DFT results

La$_{3}$IrNi$_{2}$Sn$_{3}$ in P31m was studied in DFT-r2SCAN, where its N(E) within ~0.4 eV of E$_{F}$ equals 0.471 states/eV per atom.